Simulation summary

Compound  Symmetry  Functional  Remark  net spin moment [μ_B/atom]
Cu4ThLi  F-43m, no. 216  r²SCAN  -  0.00
SnSc3N  Pm-3m, no. 221  r²SCAN  -  0.00
Ir2OsHf2Ca  P-3m1, no. 164  r²SCAN  -  0.00
FeHo6Sb2  P-62m, no. 189  r²SCAN  4f moments left out; the magnetic order is undecided  0.02
Sn8Zn7CuAg16Te8S24  Cm, no. 8  r2SCAN+rVV10  -  0.00
BeCd4Te5  I-4, no. 82  r2SCANh  -  0.00
hexagonal GaN  -  HSE06+D3  -  0.00
CdKAsO4  R-3, no. 148  r²SCAN  -  0.00
CoTi4N2  Cmcm, no. 63  r²SCAN  -  0.00
tangeite CaCuVO5H  -  r²SCAN  the magnetic order is undecided  0.11
Ag5YSr2S6  C2/m, no. 12  r²SCAN  -  0.00
AlGeTe  R-3m, no. 166  r2SCAN+D4  -  0.00
BaSrMgWO6  F-43m  r²SCAN  -  0.00
Ta2N3  P21/m  OFR2  the magnetic order is undecided  0.03
V2Ti  I4/mmm, no. 139  r2SCAN+rVV10  -  0.00
ZnErAsO  P4/nmm, no. 129  HSE  4f moments left out  0.00
CrB-type YGe  -  r²SCAN  -  0.00
SnBaLi2S4  I-42m, no. 121  r²SCAN  -  0.00
Ca2PN3  Cmce  HSE  -  0.00
Y5Re2O12  C2/m  r²SCAN  the magnetic order is undecided  0.00
AlGaMgTe4  I-4, no. 82  r²SCAN  -  0.00
Ga5Yb3O12  Ia-3d, no. 230  HSE06+D3  the magnetic order is undecided  0.00
Bi3AsS3  P21/m, no. 11  r²SCAN  -  0.00
InGa7Nb8O32  Cm  r2SCANh  -  0.00
Mg2Pd3Sb  P-3m1  r²SCAN  -  0.00
Co14FeMn  Cmmm, no. 65  r²SCAN  -  2.07
kotulskite (PdTe)  -  r2SCAN+rVV10  -  0.00
Mn13Ge2  P-1, no. 2  r²SCAN  -  0.00
Ag23TlS8F8  P1, no. 1  r²SCAN  -  0.00
Ga2Li3  R-3m, no. 166  r2SCAN+rVV10  -  0.00
Sm3Ni3Sb4  I-43d  r²SCAN  4f moments left out  0.00
In3Zr3Hf2  Immm, no. 71  r²SCAN  -  0.00